r2SCAN-L predicts that a neutral vacancy on the tin sublattice (next to 4 S and 2 Se) in monoclinic TiSnS2Se2 (space group Cm) (supercell size: 36 atoms) has an average DOS within approximately ±0.4 eV of the Fermi level of 0.209 states/eV per atom.
HSE06 gives the (110) surface of TiTa4W5 (space group P4/mmm) (6.8 Å film) (remark: doubtful: it includes the strain energy of another functional's geometry) a specific surface energy of 3.12 J m⁻².
r2SCAN+D3(BJ)-ATM gives V3Mo (space group Cmcm) an average DOS within approximately ±0.2 eV of the Fermi level of 1.277 states/eV per atom.
r²SCAN predicts that a film with its surfaces parallel to the (110) planes of Sr2PdAg (ca. 13 Å thick, outermost silver exchanged for gold) (remark: doubtful) has an average DOS within approximately ±0.2 eV of the Fermi level of 0.528 states/eV per atom.
r2SCAN+D3(BJ) predicts that a neutral oxygen interstitial in orthorhombic SrMgInAl2 (space group Imm2) (supercell size: 25 atoms) has an average DOS within approximately ±0.4 eV of the Fermi level of 0.258 states/eV per atom.
SCAN+rVV10 gives monoclinic AgMnO2 (space group C2/m) (remark: not the ground state) a largest local magnetic moment (spin contribution) of 3.695 μB.
TPSS gives chromium incorporated on the iridium sublattice in rutile-type iridium oxide (1 in every 8 substituted) an average DOS within approximately ±0.4 eV of the Fermi level of 0.451 states/eV per atom, a spin polarization near E_F of 6.59 %, a net magnetic moment of the simulation cell (spin only) of 1.351 μB and a largest local magnetic moment (spin contribution) of 2.341 μB.
HSE06 predicts that the (101) surface of Zr4RuRh (space group P4/mmm) (12.5 Å film) has a calculated bandgap of 0.00 eV.
PBEsol predicts that orthorhombic Sr2Rh4CuSb3 (space group C222) has an average DOS within approximately ±0.4 eV of the Fermi level of 0.611 states/eV per atom.
MS-B86bl gives a (101)-oriented tetragonal Au5Ag4Ge surface (space group P4/mmm) (11.4 Å thick) a calculated bandgap of 0.00 eV.
PBEsol predicts that neutral antisite nickel on the aluminum sublattice (10-fold site) in monoclinic MgNi4Al8 (space group C2/m) (supercell size: 26 atoms, reference: pure elements) has a formation energy E_f of -0.38 eV.
HSE03 predicts that a (010)-oriented monoclinic La6P5S surface (space group C2/m) (6.3 Å thick) (remark: doubtful: it includes the strain energy of another functional's geometry) has a specific surface energy of 1.48 J m⁻².
SevenNet-l3i5 (machine-learned potential) predicts that CaTl2I4 (space group C2/m) has a Hill shear modulus of 5.69 GPa, a VRH Young's modulus of 15.04 GPa, a Poisson's ratio (Hill) of 0.321, a polycrystalline longitudinal elastic wave velocity v_l of 2.030 km/s, a transverse acoustic velocity v_T in polycrystalline form of 1.042 km/s and a Debye temperature derived from elastic moduli of 98.96 K.
N12-SX gives cubic NbIrCuAl (space group F-43m) a calculated smallest direct gap of 1.701 eV.
WC gives a neutral Cr interstitial in K2NaCrH6 (space group Fm-3m) (30-atom cell, from the pure elements) (remark: doubtful: it includes the strain energy of another functional's geometry) a formation energy E_f of 3.62 eV.
r2SCAN+SOC predicts that a (100)-oriented tetragonal U2Ru2Sn surface (space group P4/mbm) (11.2 Å thick) has an average DOS within approximately ±0.2 eV of the Fermi level of 1.967 states/eV per atom.